Computed values

| crystal | case | theory | remark | change in specific resistance relative to the clean grain boundary [fΩ m²] | AR [fΩ m²] | R̄ [%] | ballistic Landauer conductance per unit area [×10¹⁵ S/m²] |
|---|---|---|---|---|---|---|---|
| Cl at the Σ9 (221)[1-10] symmetric tilt grain boundary in bcc Mo | substituting for Mo, 3.36 solute atoms per nm² | LAK + Landauer transport | the same calculation in r2SCAN missed its lab check on pure metals' clean boundaries; may not be converged | 0.537 | 1.48 | 63.0 | 0.4254 |